Task: estimate the DFT-LDA result for a neutral Sb-on-Sc antisite in ScPdSb (Imm2) (under +0.75% of biaxial strain in the (110) plane (on the ordered crystal's own axes), 24-atom cell, from the pure elements) (remark: doubtful: it includes the strain energy of another functional's geometry).
Answer: formation energy 3.02 eV

Q: What does rSCAN give for a neutral Hf self-interstitial in HfZrSSe3 (P3m1) (under +0.75% of biaxial strain in the (0001) plane, 24-atom cell, from the pure elements) (remark: doubtful: it includes the strain energy of another functional's geometry)?
A: The formation energy is -1.32 eV.

Q: What does DFT-LDA give for a neutral missing N atom (next to 2 Ge and 2 Si) in Ge2SiN4 (Imma) (28-atom cell, from the pure elements) (remark: doubtful: it includes the strain energy of another functional's geometry)?
A: The formation energy is 3.60 eV.

Q: What does SevenNet-0 (machine-learned potential) give for a neutral Ni antisite on the S site in Ni3S4 (trinickel tetrasulfide) (I4_1/amd) (28-atom cell, S-rich)?
A: The formation energy is 2.52 eV.

Task: estimate the r2SCAN+rVV10 result for a neutral missing Pb atom in Pb2ScNbO6 (PSN) (Amm2) (30-atom cell, from the pure elements).
Answer: formation energy 4.74 eV

Q: What does DFT (PBEsol) give for a neutral missing Ti atom in Ti2InC MAX phase (32-atom cell, from the pure elements)?
A: The formation energy is 5.39 eV.

Q: What does LAK give for a neutral missing Lu atom in Lu2Pd2Pb (P4/mbm) (30-atom cell, from the pure elements) (remark: doubtful: it includes the strain energy of another functional's geometry)?
A: The formation energy is 2.05 eV.

Task: estimate the vdW-DF-cx result for a neutral Zn self-interstitial in zincblende zinc monosulfide (F-43m) (32-atom cell, Zn-rich) (remark: doubtful: it includes the strain energy of another functional's geometry).
Answer: formation energy 3.78 eV